Simulation summary

HSE06+D3 run on Sr2(O2)F2 [C2/m] finished: computed lowest direct bandgap = 5.49 eV, crystallographic density Dx = 4.49 g/cm3, decomposition energy ΔEd (compound minus competing phases) = 21 meV/atom
r2SCAN meta-GGA run on Ca5Cu6O12 [P2/c], (120) surface finished: surface formation energy = 0.83 J m⁻²
r2SCAN meta-GGA run on trigonal Co₄H [P-3m1] finished: net spin moment = 1.37 μB per atom
r2SCAN meta-GGA run on cubic LaCa₇ [Fm-3m], no spin finished: formation energy per atom = 0.06 eV atom⁻¹
the RPA on formation and cohesion (on r2SCAN's orbitals) run on monoclinic SnLiF₅ [C2/c] finished: cohesive energy in the random-phase approximation = 3.94 eV atom⁻¹
a photovoltaic cell's simulation (drift-diffusion, with HSE06's gap and AMSET on r2SCAN's bands) run on monoclinic TeBrCl [P2₁/c], light: 520, lifetime: 1, gap: HSE06, bands: semilocal finished: laser power converter efficiency at a wavelength of 520 nm = 39.6 %, open-circuit voltage under 520 nm laser illumination = 1.16 V, Isc per watt of incident laser power at 520 nm = 411 mA/W, FF (laser, λ = 520 nm) = 83 %
r2SCAN meta-GGA run on tetragonal Al₂Nb₃(310) surface [P4/mbm] finished: vacuum work function = 4.17 eV
r2SCAN meta-GGA run on PbTi3O7 [P21/m], (100) surface finished: surface formation energy = 0.64 J m⁻²
r2SCAN meta-GGA run on LaCoO3 [C2/c], (11-1) surface finished: ionization potential = 5.43 eV
r2SCAN meta-GGA run on trigonal Sn₂CuCoHf₂(0001) surface [P3m1], no spin finished: surface formation energy = 1.73 J m⁻²
r2SCAN meta-GGA run on hexagonal CuCaP [P6₃/mmc] finished: cell volume per atom = 18.3 Å³ per atom
HSE06, with r2SCAN's spin-orbit correction run on sulvanite Cu3NbS4 [P-43m] finished: computed absorber band gap in the cell = 2.57 eV
r2SCAN meta-GGA run on rhombohedral TaScC₂ [R-3m] finished: cell volume per atom = 11.7 Å³ per atom
r2SCAN+U run on triclinic Ti₅Fe₁₁O₂₄ [P1] finished: net spin moment = 0.50 μB per atom
r2SCAN meta-GGA run on α-PbO2-type MgF₂ finished: B0 = 102 GPa [lab value: bulk modulus = 69 GPa (α-PbO2 type)]
HSE06 hybrid DFT run on AlGeP [P3m1] finished: computed band gap = 1.29 eV